Computed values

At the r2SCAN meta-GGA level, PtRbCsCl6 (space group F-43m) shows a hole mass (harmonic mean over directions) of 3.484 m_e.